Formula, Space group, Theory, Result
Ag3AuMg4, Im-3m, PBEsol, atomic volume 17.5 A^3/atom
MoSeTe, R3m, PBE+D3(BJ), calculated E_gap 0.56 eV